Calculated properties

Within ωB97X-D3(BJ), the gas-phase abstraction reaction of WBr5 with SiCl3 to give WBr4 and SiBrCl3 is found to have a Hirshfeld charge of W in the first product of 0.36 e, a Si-Br distance (new bond, second product) of 2.18 angstrom, a MBO of the newly formed Si–Br bond in product 2 of 1.25 and a Hirshfeld (stockholder) charge on the second product's Si atom of 0.32 e.